Simulation summary

monoclinic C7H5IO2 in P21, monoclinic | rMGGAC (remark: doubtful) | hole effective mass (harmonic mean over directions) 2.106 mₑ
InSc4N5 in R-3m | DFT-PBEsol | hole effective mass (harmonic mean over directions) 0.382 mₑ